Simulation summary

compound & symmetry & case & theory & remark & result \\
\hline
HfO$_4$Si & No. 141 & P–Y defect pair ($\mathrm{P_{Si}}$–$\mathrm{Y_{Hf}}$), -1 charge state, S = 1/2, symmetry close to C1 & PBEsol on HSE06 geometries & this charge is never the stable one & total spin population on the Hf atoms 0.06 electrons; total spin population on the O atoms 0.48 electrons; total spin population on the P atoms 0.45 electrons; total spin population on the Si atoms 0.01 electrons; total spin population on the Y atoms 0.00 electrons \\
amorphous In-Ga-Zn oxide (In:Ga:Zn = 2:1:3) & - & O atom (neighbours Ga at 1.87 Å (which has 4 O), Ga at 1.92 Å (4 O), Zn at 2.00 Å (4 O); 1.8 Å from the defect) at an O vacancy (charge +2; the missing O was bonded to 1 In, 1 Ga and 2 Zn; nearest metals Zn at 2.2 Å, Ga at 2.3 Å, Zn at 2.4 Å, In at 2.6 Å and Zn at 3.4 Å) & r²SCAN with a full core hole & such values missed their lab check; a learned potential made the glass & defect-induced shift of the same atom's O K-edge onset -0.12 eV; O K-edge NEXAFS centroid shift referenced to the same atom without the defect -0.44 eV \\
surface step Al(CH$_3$)$_3$(ads) → Al(CH$_3$)$_2$(ads) + CH$_3$(ads) on Al/Sc-terminated Al$_3$Sc(111) with a preadsorbed I coverage of 5.2 nm⁻² & - & 1.16 nm² of surface per periodic cell & rev-vdW-DF2 & this method missed its lab check on clean surfaces' barriers; the layer rearranges into a higher form than its reference, and a lower one may exist & activation energy (E$_a$) relative to the adsorbed reactant state 0.49 eV; E$_a$,rev (from separately adsorbed products) 0.72 eV; energy of the activated complex relative to the reactant in the gas phase -0.08 eV \\
bare β-Si3N4(0001) & - & Ti atom (bonded to 4 N, and to N of the surface) of intact adsorbed Ti(NMe2)4, coverage 0.67 per nm² & r²SCAN on r²SCAN+rVV10 geometries & the surface is metastable, as it has a lower form; at best metastable, as a reacted form is lower; less sure, as electrons probably drifted into a level that the hole pulls down & Bader charge on core-ionised Ti, counting the hole's positive charge 1.67 e; Bader electrons gained by the adsorbate upon core-hole creation (overestimates the charge transfer) 0.61 \\
aqueous conversion of [WO(C2H3O2)(OH)2(H2O)2] (distorted octahedral, doublet, ligand bound by 1 carboxyl O) to [WO(C2H3O2)(OH)2(H2O)] (trigonal bipyramidal, doublet, ligand bound by 1 carboxyl O) & - & balanced by liquid water; ligand, in any protonation state: acetate & ωB97M-V/SMD//B3LYP-D4 with no outer waters & not checked against measurements & ΔG°(25 °C) 13.8 kJ mol⁻¹ \\
h-BN & - & B–H defect pair ($\mathrm{B_{N}}$–$\mathrm{H_{i}}$), at the measured lattice, charge 0, spin 1/2, about Cs symmetry, nucleus: B with 1 H at 1.38 Å, 2 N at 1.43 Å and 1 B at 1.69 Å, 1.69 Å from the atom with the most spin & PBEsol on HSE06 geometries & - & isotropic ¹¹B hyperfine coupling constant 103 MHz; b(¹¹B) (A∥ = a + 2b) 17.8 MHz; e²qQ/h for ¹¹B 2.71 MHz; local spin population from Voronoi analysis 0.201 electrons \\
the reaction SiH2I2* → SiHI2* + H* on Si-terminated TaSi2(10-12) precovered with 7.9 CH3 per nm² & - & 1.53 nm² cell & rev-vdW-DF2 & this method missed its lab check on clean surfaces' barriers; the layer has a lower arrangement that the search missed; the surface itself rearranges; the saddle is mainly another motion than the bond's breaking; it binds differently on the clean surface; the clean surface's value is doubtful & E$_{TS}$(covered) − E$_{TS}$(clean), both relative to the gas phase 1.36 eV \\
InGaZnO$_4$ (amorphous) & - & reaction In-O + H2 → In-H + H-O of one molecule with one In-O bond, for one 2.09 Å bond chosen for a low-energy transition state, attacked In bonded to 5 O, leaving O bonded to 1 Zn and 2 In at 93° and 132° to that bond & rev-vdW-DF2 on r²SCAN+rVV10 geometries & not checked against measurements; a learned potential made the glass; other bonds change too; the search is unsure in glasses with a metal; includes a lasting rearrangement of the glass & initial-state energy (molecule next to the bond) referenced to the free gas and the bare glass 0.50 eV \\
the reactant complex of the gas-phase protolysis TaI5 + CH3CH(CH3)OH → Ta(CH3CH(CH3)O)I4 + HI & - & singlet & PBE0-D3(BJ)//ωB97X-D3(BJ) & not checked against measurements & relative enthalpy ΔH at 298 K (isolated reactants taken as zero) -82.0 kJ mol⁻¹ \\
reaction dmap* → CH3N(CH3)CH2C(CH3)O* + H* on Ni/Si-terminated NiSi(111) precovered with 10.4 O per nm² & - & 1.16 nm² cell, dmap: 1-dimethylamino-2-propoxide & harmonic transition-state theory on rev-vdW-DF2 & this method missed its lab check on clean surfaces' barriers; the surface itself rearranges; the layer rearranges into a lower form than its reference; the layer has a lower arrangement that the search missed; counts from the reactant's rearranged layer; the search may have missed a lower arrangement of the layer; may include a further rebuilding of the surface & log₁₀ of the forward rate constant k$_f$ (s⁻¹) at 200 °C -3.7; log₁₀ of the forward rate constant k$_f$ (s⁻¹) at 300 °C -0.7; log₁₀ of the forward rate constant k$_f$ (s⁻¹) at 400 °C 1.4 \\
first transition state (TS1) for breaking the Si-N bond of the Si3N4 model cluster Si(NH$_2$)$_2$(OH)-NHSiH$_3$ with OH⁻(aq) & - & 2 further explicit waters, etchant at 1 mol/L, associative path; at this point: Si-O forms and H transfer & ωB97M-V/SMD//B3LYP-D4 & - & WBI(Si–N_leaving) 0.69; IAO charge on the central Si atom 1.75 e; leaving-nitrogen IAO charge -1.20 e; Wiberg index of the developing Si···O bond 0.20 \\
gas-phase dissociation Zr(tBu)(OMe)3⁺ → Zr(tBu)(OMe)2⁺ + OCH3 & - & - & ωB97M-V//ωB97X-D3(BJ) & not checked against measurements & dissociation energy at 0 K 3.61 eV \\
V_S–2F complex near the a-HfO$_2$/monolayer WS$_2$ interface & - & located in the single layer of WS$_2$, 1.5 Å off interface #1 & HSE06+D3(BJ) & one site in one model; includes a wider rearrangement of the stack; not checked against measurements & passivation energy gain relative to 2 free F atoms (positive = bound), for charge 0 both with and without the added atoms 7.27 eV; passivation energy gain relative to 2 free F atoms (positive = bound), for charge -1 both with and without the added atoms 7.43 eV; passivation energy gain relative to 2 free F atoms (positive = bound), for charge -2 both with and without the added atoms 7.63 eV; binding energy (positive if bound) relative to 2 free F atoms (Fermi level at the VBM of monolayer WS2) 7.97 eV; binding energy (positive if bound) relative to 2 free F atoms (Fermi level at mid-gap of monolayer WS2) 7.27 eV; binding energy (positive if bound) relative to 2 free F atoms (Fermi level at the CBM of monolayer WS2) 7.54 eV \\
monoclinic Ga$_2$O$_3$ & - & Mg–S defect pair ($\mathrm{Mg_{Ga}}$–$\mathrm{S_{O}}$), charge 0, spin 1/2, on the O site with 3 Ga at a mean 1.91 Å and the Ga site with 6 O at a mean 2.00 Å, about C1 symmetry, nucleus: O with 3 Ga at 1.88 to 2.04 Å, 2.49 Å from the atom with the most spin & HSE06 hybrid DFT & this charge is never the stable one & ¹⁷O principal hyperfine coupling constant (smallest in magnitude) -46.3 MHz; intermediate-magnitude principal value of the ¹⁷O hyperfine tensor -47.4 MHz; ¹⁷O HFC principal value A$_{ii}$ (greatest in magnitude) -176 MHz; core correction A$_{1c}$ to the ¹⁷O Fermi-contact hyperfine coupling 36.6 MHz \\
Mo & No. 229 & pair of boron and carbon interstitials, supercell of 108 sites, d(B–C) = 1.64 Å, 3 host neighbors in common, CN(B–Mo) = 6, CN(C–Mo) = 6 & RPBE on rescaled r²SCAN geometries & not checked against measurements; the interaction reaches far, so further shells and periodic images may matter & E$_b$ (positive if bound) -0.129 eV \\
interstitial O near the interface of amorphous La2O3 on amorphous SiO2 & - & 1.8 Å into the amorphous La2O3 from interface 1, bonded to 4 La at charge +2, bonded to 4 La at charge -2 & r2SCAN meta-GGA & one site in one model; a metastable level in HSE06; includes a wider rearrangement of the stack; the defect moves or rebonds away from this site; not converged with the cell's size; the same calculation in HSE06 missed its lab check & E(0/-1) − E$_V$, with E$_V$ of amorphous La$_2$O$_3$ 1.39 eV; E(-1/-2) − E$_V$, with E$_V$ of amorphous La$_2$O$_3$ 0.56 eV \\